rhombohedral RbBa2O6At [R-3, #148] / r2SCAN / directional harmonic mean hole mass ⟨1/mh*⟩⁻¹ 2.072 m0
tetragonal copper(II) oxide [P42/mmc, #131] / PBEsol / min. optical phonon freq. at Γ (imag. as negative) 175.6 cm^-1 / ab-plane electron-phonon resistivity at 300 K 42.82 μΩ cm / 300 K lattice-scattering resistivity along c 22.29 μΩ cm / EPC constant λ 0.422 / mean free path le of conduction electrons at 300 K 3.801 nm
monoclinic Mg2ZnC3N6 [C2/m, #12], at p = 16 GPa / LDA / calculated band gap Eg 3.13 eV
rhombohedral NbV2C2 [R-3m, #166] / r2SCAN+SOC / electronic density of states near the Fermi level (within about 0.2 eV) 0.494 states/eV per atom
orthorhombic In3Ga3NPSb4 [Pmm2, #25] / PBEsol (remark: doubtful: the cell and its end members may not have kept one structure) / enthalpy of mixing ΔH_mix from the Pmm2 end members In6NPSb4 and Ga6NPSb4 29.73 meV/atom
Zr4Cu3In [P4/mmm] / SevenNet-0 (machine-learned potential) / K0 116 GPa
Sr2Zn2Al [Immm] / PBEsol / min. optical phonon freq. at Γ (imag. as negative) 80.10 cm^-1 / EPC constant λ 0.541 / mean free path le of conduction electrons at 300 K 4.416 nm
monoclinic Hf2ZrS5Se [Cm, #8] / r2SCAN+D3(BJ)-ATM / heat of formation -1.83 eV/atom
AuPd4 [I4/mmm] / optB88-vdW / electronic density of states near the Fermi level (within about 0.2 eV) 1.325 states/eV per atom
rhombohedral SrRh2Zn [R-3m, #166] / r2SCAN+D3(BJ)-ATM / electronic density of states near the Fermi level (within about 0.2 eV) 0.668 states/eV per atom / avg. Fermi velocity vF 2.521 10⁵ m/s
tetragonal ScSF [P4/nmm, #129] / LDA+SOC / calculated band gap Eg 0.54 eV
rhombohedral LiMgSeCl [R3m, #160] / PET-OMAD-S (machine-learned potential) / elastic stiffness constant C44 5.32 GPa / isotropic Poisson ratio (VRH) 0.378 / longitudinal wave velocity of the polycrystalline aggregate 3.992 km s⁻¹ / speed of sound (shear waves, polycrystal) 1.766 km s⁻¹ / elastic Debye temperature θD 205.9 K
Ag2CdI4 [P-42m] / PET-MAD-S 1.6 (machine-learned potential) / min. optical phonon freq. at Γ (imag. as negative) 25.62 cm^-1
ZrTiGe2O8 [Immm] / QSGW / calculated band gap Eg 4.27 eV
orthorhombic InGa2NAs2 [Imm2, #44] / r2SCAN / electronic density of states near the Fermi level (within about 0.2 eV) 0.045 states/eV per atom
Pd4PtAg4 [I4/mmm], +2% uniaxial strain along [001] / PBEsol / electronic density of states near the Fermi level (within about 0.2 eV) 0.541 states/eV per atom / strain energy 1.540 meV/atom / uniaxial stress (tension positive) 1.712 GPa